{"compound": "low-density a-InGaZnO4 model with ρ = 5.24 g·cm⁻³", "system": "Zn atom (bonded to 4 O and 1 H; to 4 O without the defect; 2.22 Å from the defect) at an O vacancy holding two H (charge +2; as one H on metal and a hydroxyl; the missing O was bonded to 2 In and 2 Zn; nearest metals In at 2.0 Å, In at 2.2 Å, Zn at 2.2 Å, Zn at 2.3 Å and Ga at 3.4 Å)", "method": "r2SCAN", "remark": "such values missed their lab check; a learned potential made the glass", "quadrupole coupling C_Q of ⁶⁷Zn [MHz]": -32.3, "field-gradient asymmetry η": 0.72}